Compound	Symmetry	Method	Elastic constant (C11) [GPa]	Elastic constant (C12) [GPa]	Elastic constant (C44) [GPa]
InMnRh2	Fm-3m	r²SCAN	245	139	103